DFT results

clean tetragonal W2N(001) with the β-Mo2N structure, ordered monolayer of the thiol C18H38S (R-SH → RS* + ½ H2, R = octadecyl), grafting density 3.64 molecules/nm², 2 per simulation cell by rev-vdW-DF2 => number of gauche bonds in the tails 0 per cell, mean number of bonds to the surface 2 per molecule, mean bond length from the molecule's S to the surface's W 2.54 Å
HCOOH(ads) → HCO(ads) + OH(ads) on Ir(211) at an acac precoverage of 1.6 nm⁻², 1.82 nm² cell, acac: acetylacetonate by r2SCAN+rVV10//rev-vdW-DF2 (remark: the same calculation in rev-vdW-DF2 missed its lab check on clean surfaces' barriers; the layer has a lower arrangement that the search missed; counts from the reactant's rearranged layer; the top may be too high, as its layer is in a higher form than the reactant's; the search may have missed a lower arrangement of the layer; the clean surface's cell may differ in width) => energy of the transition state less that on the clean surface, both relative to the gas 0.32 eV
extra beryllium atom in porous organosilicate glass (SiCOH) with a 2:3 methyl-to-Si ratio, q = +2, EF = Eg/2 above the VBM, average of the lowest-energy sites of all cells by DD-PBE0 on r2SCAN geometries (remark: not checked against measurements; the glass is a bond-switching model) => solution energy (against a free Be atom) -3.26 eV
monoclinic hafnium oxide, barium–tantalum defect pair (Ba_Hf–Ta_Hf), net spin moment: 1 μB for charge -2, 2 μB for charge -3 by hybrid DFT (HSE06) (remark: the spin is unsure; the pair isn't bound at some charges; such barriers missed their lab check, and real ones can be far lower) => classical capture barrier from the configuration-coordinate curves (electron capture at charge -2) 0.16 eV
1,3-cyclohexadiene on Mo(110) at a precoverage of 10.7×10¹⁴ CO cm⁻², 1.12 nm² cell, chd: 1,3-cyclohexadiene by RPBE//rev-vdW-DF2 (remark: the same calculation in rev-vdW-DF2 missed its lab check on clean surfaces; it binds differently on the clean surface) => change in adsorption energy from the clean surface (positive if weaker) 1.07 eV
rutile SnO2 (P42/mnm), Ta on Sn's site next to a vacancy of Sn, in its lowest form at each charge by hybrid DFT (HSE06) (remark: the supercell may bias an open shell's anisotropy; not checked against measurements) => transition level above the valence band top at a hydrostatic volume change of -1.5% (-2/-3) 2.125 eV, transition level above the valence band top at a hydrostatic volume change of +1.5% (-2/-3) 2.076 eV, transition level above the valence band top at -2% biaxial strain in the (001) plane (-2/-3) 2.123 eV, transition level above the valence band top at +2% biaxial strain in the (001) plane (-2/-3) 2.088 eV, transition level above the valence band top at -1% strain under uniaxial stress along [100] in the most favourable orientation (-2/-3) 2.114 eV, transition level above the valence band top at +1% strain under uniaxial stress along [100] in the most favourable orientation (-2/-3) 2.109 eV
amorphous In-Ga-Zn-O (In:Ga:Zn = 10:1:1), In atom (neighbours O at 2.11, 2.24, 2.24, 2.33 and 2.38 Å; H at 1.76 Å; nearest metal Zn at 3.13 Å; 1.76 Å from the defect) at interstitial H (charge -1; as H on metal; nearest metals In at 1.8 Å, Zn at 2.7 Å, In at 2.9 Å, In at 3.3 Å and Ga at 3.3 Å) by DFT (r2SCAN) (remark: such values missed their lab check, which had only other elements; a learned potential made the glass; the structure isn't a minimum in HSE06; usually not the lowest form at this charge) => quadrupole coupling C_Q of ¹¹⁵In -326 MHz, field-gradient asymmetry η 0.59
beta-silicon nitride, mercury-for-silicon substitution (Hg_Si), spin-1/2 center with charge -3, near-Cs symmetry by DD-PBE0 on HSE06 geometries (remark: this charge is never the stable one) => net spin on all the Hg atoms 0.46 electrons, net spin on all the N atoms 0.50 electrons, net spin on all the Si atoms 0.05 electrons
MgO (magnesium oxide) (Fm-3m, cubic), gallium–gallium defect pair (Ga_Mg–Ga_Mg), charge-state-specific ground-state geometry by DFT (r2SCAN) (remark: the pair may not be bound; not checked against measurements) => relaxation volume (charge +2, Fermi level at the valence band top) 0.7 Å³, relaxation volume (charge +2, Fermi level at the conduction band bottom) 20.3 Å³, slope of the formation energy with tensile biaxial strain in the (001) plane (charge +2, Fermi level at the valence band top, minimum over orientations) -16 meV/%, slope of the formation energy with tensile biaxial strain in the (001) plane (charge +2, Fermi level at the valence band top, maximum over orientations) -7 meV/%, slope of the formation energy with tensile strain under uniaxial stress along [110] (charge +2, Fermi level at the valence band top, minimum over orientations) -10 meV/%, slope of the formation energy with tensile strain under uniaxial stress along [110] (charge +2, Fermi level at the valence band top, maximum over orientations) -4 meV/%
surface reaction C2H6_ads → C2H5_ads + H_ads on RuAl(110), Al/Ru termination by harmonic transition-state theory on r2SCAN+rVV10//rev-vdW-DF2 (remark: the same calculation in rev-vdW-DF2 missed its lab check on barriers; the slab's lower magnetic state isn't used) => log10 of the forward rate constant in s⁻¹ (200 °C) 6.9, log10 of the forward rate constant in s⁻¹ (300 °C) 8.0, log10 of the forward rate constant in s⁻¹ (400 °C) 8.7, log10 of the backward rate constant in s⁻¹ (300 °C, per site at unit coverages) 4.6, log10 of the reaction probability per collision from the gas (300 °C) -2.9
diamond-cubic germanium (Fd-3m, cubic), arsenic–bismuth defect pair (As_Ge–Bi_Ge), charge-state-specific ground-state geometry by DD-r2SCAN => relaxation volume (charge 0) 17.5 Å³, slope of the formation energy with tensile biaxial strain in the (001) plane (charge 0) -105 meV/%, slope of the formation energy with tensile strain under uniaxial stress along [110] (charge 0, minimum over orientations) -67 meV/%, slope of the formation energy with tensile strain under uniaxial stress along [110] (charge 0, maximum over orientations) -36 meV/%
SiH3SiH2–H bond-breaking step Si2H6* → SiH3SiH2* + H* on Si-terminated Mo3Si(110) with 3.7 PF3 nm⁻² preadsorbed, cell cross-section 1.35 nm^2 by rev-vdW-DF2 (remark: this method missed its lab check on clean surfaces' barriers; the layer rearranges into a higher form than its reference, and a lower one may exist) => activation barrier from the adsorbed reactant 0.12 eV, reverse activation barrier from the separately adsorbed products 0.67 eV, energy of the transition state relative to the gas-phase reactant -0.81 eV, energy of the transition state less that on the clean surface, both relative to the gas 0.58 eV
cubic indium oxide, arsenic-for-oxygen substitution (As_O), N↑ − N↓ equivalent to 0 μB at q = +3 and 1 μB at q = +2, higher-lying local minimum at q = +3 by HISS (remark: it has rearranged away from the named sites; a lower electronic state was found; one charge is never the lowest (negative U); one vibration describes it poorly; the host also self-traps holes; such barriers missed their lab check, and real ones can be far lower) => classical capture barrier from the configuration-coordinate curves (hole capture at charge +2) 0.01 eV
TiAl3 (titanium trialuminide) (I4/mmm, tetragonal), Br_i diffusion, ground state Br_Al with the Al atom pushed out, fast direction lying in (001), p(HBr) = p(H2) = 1 bar, infinite dilution, compound formation suppressed by r2SCAN+rVV10 + harmonic transition-state theory on rescaled r2SCAN geometries and vibrations (remark: not checked against measurements; one saddle of the network is mostly a move of host atoms, with an assumed prefactor) => log10 of the permeability in atoms/(m s) (100 °C) -67.1, log10 of the permeability in atoms/(m s) (400 °C) -29.8, log10 of the permeability in atoms/(m s) (800 °C) -12.3
a-Ga-Zn-O (cation ratio Ga:Zn = 1:1), Zn atom (neighbours O at 1.90, 1.95 and 2.05 Å; nearest metal Zn at 2.85 Å; 2.08 Å from the defect) with the most spin in its sphere at an O vacancy holding one H (charge 0; as H on metal; the missing O was bonded to 1 Ga and 2 Zn; nearest metals Ga at 1.7 Å, Zn at 2.0 Å, Zn at 2.1 Å, Ga at 2.9 Å and Zn at 3.3 Å) by LAK on r2SCAN geometries (remark: a learned potential made the glass; it may ionize in a larger cell; this form is never the stable one in HSE06) => net s spin on the atom (in its PAW sphere) 0.121 electrons, net p spin on the atom (in its PAW sphere) 0.079 electrons, net d spin on the atom (in its PAW sphere) -0.012 electrons
Pt(MeCp)Me3 adsorbed on bare Al (111), molecularly adsorbed at 0.91 per nm² by r2SCAN+rVV10 (remark: at best metastable, as a reacted form is lower in r2SCAN+rVV10; some Bader basins are ill defined) => net Bader charge on the adsorbate -0.03 e